Computed values

DFT-r2SCAN predicts that an O atom (bonded to 1 Ga and 2 Zn at 1.82 to 2.03 Å) in amorphous InGaZnO_x (In/Ga/Zn molar ratio 1/1/2) (quenched sample no. 3, free of defects) (remark: such values missed their lab check; a learned potential made the glass) has a ¹⁷O C_Q of 5.12 MHz and a quadrupolar asymmetry of 0.52. DFT-r2SCAN gives the B interstitial at the coincidence-lattice interface between Al₃Sc(111) and Ti-terminated TiN(111) (one solute per 0.87 nm² of interface, lattice-matched at 1:4 surface cells with a 0° twist, mismatch strain of -3.4% and -3.4% taken up by TiN) (remark: not checked against measurements; an idealized interface, with no sites tried inside the TiN; the conductor would break within itself first) a free-surface segregation energy from an interstitial site in bulk Al₃Sc (negative if bound), solute on the Al₃Sc fracture surface of -1.03 eV. DFT-HSE06 gives low-density a-InGaZnO₄ (4.75 g/cm³) with interstitial O (peroxide site, bond lengths at q = 0: O(1)–Ga 1.90 Å, O(1)–Ga 1.95 Å, O(2)–Zn 2.07 Å, O(2)–In 2.33 Å) (remark: a learned potential made the glass; not checked against measurements, and a related check on crystals missed; the RPA puts such levels lower in energy; one site in one model) an E_CBM - E(0/2-) of 1.06 eV. optB88-vdW//r2SCAN+rVV10 gives the reaction O-H* + MoO2Br2 → O-MoO2Br* + HBr on OH-terminated amorphous TiO₂ (4.1 OH nm⁻²) (simulation cell cross-section 1.46 nm²) (remark: r2SCAN+rVV10 missed its lab check on barriers; a higher saddle may lie on the way; a lower path may exist; one patch of a glass that a learned potential made) an activation barrier from the adsorbed state of 0.46 eV and an energy of the transition state with respect to the separated reactants of -0.74 eV. r2SCAN+rVV10//rev-vdW-DF2 gives the reaction RhCl(CO)* → Rh(CO)* + Cl* on Rh(111) (remark: the same calculation in rev-vdW-DF2 missed its lab check; the slab's lower magnetic state isn't used) an activation energy (E_a) relative to the adsorbed reactant state of 0.44 eV. transition-state theory on rev-vdW-DF2//r2SCAN+rVV10 gives HfCl4 adsorbed on a full inhibitor layer of 2,2,6,6-tetramethyl-3,5-heptanedione (enol) (bound by Hthd → C11H19O2* + ½ H2; 1.3 per nm²) on bare W(110) slab (simulation cell cross-section 1.48 nm²) (remark: not checked against measurements; it binds more strongly between the inhibitors; rates may be too high at low temperature; with estimated vibrations) a lg(k_des/s⁻¹), molecular desorption, T = 150 °C of 12.3. scalar-relativistic r2SCAN predicts that an isolated neutral F–Te atom pair (lowest electronic state found, unrestricted calculation) has an expectation value of the total spin-squared operator S² at r = 0.2 Å of 0.75, an expectation value of the total spin-squared operator S² at r = 0.25 Å of 0.75, an expectation value of the total spin-squared operator S² at r = 0.3 Å of 0.75, an expectation value of the total spin-squared operator S² at r = 0.35 Å of 0.76, an expectation value of the total spin-squared operator S² at r = 0.4 Å of 0.76 and an expectation value of the total spin-squared operator S² at r = 0.45 Å of 0.76. ωB97M-V//ωB97X-D3(BJ) predicts that gaseous Se(CF3)Cl (name: chloro(trifluoromethyl)selenium) (remark: not checked against measurements) has a vertical ionization potential of 9.86 eV, an adiabatic ionisation energy of 9.63 eV, an EA_v of 0.59 eV, an adiabatic electron affinity of 2.07 eV and a vertical detachment energy (VDE) of the anion of 3.52 eV. rev-vdW-DF2//r2SCAN+rVV10 predicts that the etch step (*N)2(*NH)SnF + HF(g) + H2O(g) → (*N)2SnF2···*NH2 + H2O(g) (HF adding across the Sn-N back bond (to *NH), with H2O as the proton's relay; Sn in place of the reacting Si atom) on β-Si3N4(0001) with 6.0 NH2 and 6.0 NH per nm² (1.50 nm² cell) (remark: not checked against measurements) has a total adsorption energy of the two co-adsorbed reactants (negative for exothermic adsorption) of -1.28 eV, a ΔE (separated reactants → separated products) of -1.11 eV, a ΔE_rxn from isolated reactants to adsorbed products (before desorption) of -1.54 eV and a desorption energy E_des of the volatile product of 0.43 eV. DFT-r2SCAN gives Hf at the Ca position (Hf(Ca)) in calcium difluoride (space group Fm3̄m, No. 225) (remark: the spin is unsure) a local magnetic moment on the Hf atom in charge state 0, within its PAW sphere of 1.32 μ_B, a local magnetic moment on the Hf atom in charge state -1, within its PAW sphere of 0.60 μ_B and a local magnetic moment on the Hf atom in charge state -2, within its PAW sphere of 0.91 μ_B. PBE0-D3(BJ)//ωB97X-D3(BJ) gives gas-phase GeF(NH₂)₂⁺ production via e⁻ + GeF(NH₂)₃ → GeF(NH₂)₂⁺ + NH₂ + 2e⁻ (remark: not checked against measurements) a 0 K thermochemical threshold energy of 10.78 eV. harmonic transition-state theory on optB88-vdW//rev-vdW-DF2 gives the reaction Ni(EtCp)2* + O* → Ni(cyclo[C(CHCH3)CHCHCHCH])(EtCp)* + OH* on Ni(111) (remark: the same calculation in rev-vdW-DF2 missed its lab check on barriers; the barrier may be too low, as DFT didn't follow the whole path) a log10 of the forward rate coefficient in s⁻¹ per surface site at 200 °C, for unit coverages of the reactants of 4.0, a log10 of the forward rate coefficient in s⁻¹ per surface site at 300 °C, for unit coverages of the reactants of 5.5, a log10 of the forward rate coefficient in s⁻¹ per surface site at 400 °C, for unit coverages of the reactants of 6.6 and a 300 °C reverse rate constant per site at unit coverages, log10(k/s⁻¹) of -5.9.